First-principles data

Formula  Space group  Case  Functional  Remark  Result
V2WS4Te2  P3m1  on the lattice of Ta2WS4Te2  HSE06+D3(BJ)  -  N(E) within ~0.2 eV of E_F 0.197 states/eV per atom; spin polarisation of the electronic states near the Fermi level 13.39 %; largest on-site spin moment 1.367 Bohr magnetons
BaMg2Au2  I4/mmm  -  HSE03  -  N(E) within ~0.2 eV of E_F 0.405 states/eV per atom
SrMg6Al2  P4/mmm  +1.5% biaxial strain in the (001) plane  TM  doubtful  N(E) within ~0.2 eV of E_F 0.372 states/eV per atom; ΔE vs. the undeformed cell 1.939 meV atom⁻¹
Pt2Cd2SeTe3  I4/mmm  -  LDA  -  N(E) within ~0.2 eV of E_F 0.463 states/eV per atom
CrMnAs2  Pmn21  +1% (100) biaxial strain  r2SCAN  -  N(E) within ~0.2 eV of E_F 0.609 states/eV per atom; spin polarisation of the electronic states near the Fermi level -18.43 %; largest on-site spin moment 2.631 Bohr magnetons
Sc2MnCuPb4  Amm2  -  r2SCAN  -  N(E) within ~0.2 eV of E_F 0.557 states/eV per atom; spin polarisation of the electronic states near the Fermi level -13.37 %; largest on-site spin moment 3.762 Bohr magnetons
W2N3I3  Pm  -  OFR2  doubtful  N(E) within ~0.2 eV of E_F 0.319 states/eV per atom
MnFeGe  Pmmn  -  PBEsol  -  N(E) within ~0.2 eV of E_F 0.599 states/eV per atom; spin polarisation of the electronic states near the Fermi level -43.69 %; largest on-site spin moment 2.718 Bohr magnetons; E_MCA (positive: easy axis, negative: easy plane) -0.053 meV atom⁻¹; magnetocrystalline anisotropy energy per unit volume (positive values favor an easy axis) -0.672 MJ/m³; atomic orbital magnetic moment (most magnetic element) 0.028 Bohr magnetons
VMn3  Pm-3m  -  r2SCAN  -  N(E) within ~0.2 eV of E_F 1.398 states/eV per atom; average Fermi velocity 3.620 10⁵ m/s
W2Co3Ag3  Amm2  external pressure of 7.5 GPa  PBEsol  -  N(E) within ~0.2 eV of E_F 0.984 states/eV per atom
BaNiPdP4  I-4m2  uniaxial strain ∥ [100]: -1.5%  r2SCAN+rVV10  -  N(E) within ~0.2 eV of E_F 0.322 states/eV per atom; ΔE vs. the undeformed cell -0.426 meV atom⁻¹; σ (uniaxial, tension positive) 0.017 GPa
Sc4IrAg2Zn  R-3m  external pressure of 4 GPa  HSE06  -  N(E) within ~0.2 eV of E_F 0.529 states/eV per atom